| Compound | Symmetry | Theory | Result |
|---|---|---|---|
| Ti3Co5 | Cmmm | MEAM (force field) | shear modulus (Hill average) 61.59 GPa; Young's modulus (Hill average) 164.8 GPa; Poisson's ratio (Hill average) 0.338; longitudinal speed of sound in a polycrystal 5.808 km/s; transverse speed of sound in a polycrystal 2.875 km/s; elastic Debye temperature 417.3 K |
| AsLa2N | P4/mmm | MACE-MPA-0 (machine-learned potential) | shear modulus (Hill average) 48.66 GPa; Young's modulus (Hill average) 120.3 GPa; elastic constant C11 140.0 GPa; elastic constant C12 54.37 GPa; elastic constant C13 33.54 GPa; elastic constant C33 160.8 GPa |
| TiWPt2Si4 | P2/m | PET-OMat-S (machine-learned potential) | shear modulus (Hill average) 69.54 GPa; Young's modulus (Hill average) 182.9 GPa; Poisson's ratio (Hill average) 0.315; longitudinal speed of sound in a polycrystal 5.034 km/s; transverse speed of sound in a polycrystal 2.617 km/s; elastic Debye temperature 353.5 K |
| indium vanadate | Cmcm | PBEsol | shear modulus (Hill average) 42.01 GPa; Young's modulus (Hill average) 107.7 GPa; Poisson's ratio (Hill average) 0.281; longitudinal speed of sound in a polycrystal 5.429 km/s; transverse speed of sound in a polycrystal 2.994 km/s |